DFT results

| Crystal | System | Method | Remark | Result |
|---|---|---|---|---|
| bare W(110) surface | bis(acetylacetonato)dioxomolybdenum adsorbed on a full inhibitor layer of aniline (bound by aniline → C6H6N* + ½ H2; 2.7 per nm²), less one molecule per cell,, 1.48 nm² supercell, gas pressure 10 Pa | transition-state theory on rev-vdW-DF2//r2SCAN+rVV10 | not checked against measurements; with estimated vibrations | log10 of the fractional coverage of physisorbed or chemisorbed intact molecules in equilibrium with the gas at 250 °C, not counting reactions 0.0 |
| bare Ru(0001) surface | tricarbonyl(trimethylenemethane)ruthenium adsorbed on a full inhibitor layer of hexafluoroacetylacetone (enol) (bound by Hhfac → C5HO2F6* + ½ H2; 2.5 per nm²), 1.57 nm² supercell, gas pressure 10 Pa | transition-state theory on rev-vdW-DF2//r2SCAN+rVV10 | not checked against measurements; with estimated vibrations | log10 of the fractional coverage of physisorbed or chemisorbed intact molecules in equilibrium with the gas at 250 °C, not counting reactions -11.0 |
| bare TiN(100) | MoCl5 adsorbed on a full inhibitor layer of 1,2-ethanedithiol (bound by ethanedithiol → C2H5S2* + ½ H2; 3.4 per nm²), less one molecule per cell,, 1.78 nm² cell, gas at 10 Pa | transition-state theory on optB88-vdW//r2SCAN+rVV10 | not checked against measurements; the reference layer relaxed to a lower form; with estimated vibrations | log10 of the fractional coverage of physisorbed or chemisorbed intact molecules in equilibrium with the gas at 400 °C, not counting reactions 0.0 |
| a-SiO₂ with a surface OH coverage of 4.1 per nm² | MoCl5 adsorbed on a full inhibitor layer of benzoic acid (bound by PhCOOH + OH* → C7H5O2* + H2O; 3.4 per nm²), less one molecule per cell,, 1.45 nm² supercell, gas pressure 10 Pa | transition-state theory on HSE06-D3(BJ)//r2SCAN+rVV10 | not checked against measurements; one patch of a glass that a learned potential made; the slab has a lower form; with estimated vibrations | log10 of the fractional coverage of physisorbed or chemisorbed intact molecules in equilibrium with the gas at 400 °C, not counting reactions -3.9 |
| monoclinic HfO₂(-111) hydroxylated to 2.3 OH/nm² at terminal sites and 2.3 OH/nm² at bridging sites | HfCl4 adsorbed on a full inhibitor layer of aniline (bound by aniline + OH* → C6H6N* + H2O; 4.6 per nm²), less one molecule per cell,, 1.31 nm² supercell, gas pressure 10 Pa | transition-state theory on r2SCAN+rVV10 | not checked against measurements; with estimated vibrations | log10 of the fractional coverage of physisorbed or chemisorbed intact molecules in equilibrium with the gas at 250 °C, not counting reactions -8.6 |
| bare Cu(111) surface | HfCl4 adsorbed on a full inhibitor layer of CF3C2H4SH (bound by CF3C2H4SH → C3H4SF3* + ½ H2; 6.1 per nm²), less one molecule per cell,, 1.48 nm² supercell, gas pressure 10 Pa | transition-state theory on rev-vdW-DF2//r2SCAN+rVV10 | not checked against measurements; the reference layer relaxed to a lower form; with estimated vibrations | log10 of the fractional coverage of physisorbed or chemisorbed intact molecules in equilibrium with the gas at 250 °C, not counting reactions -10.1 |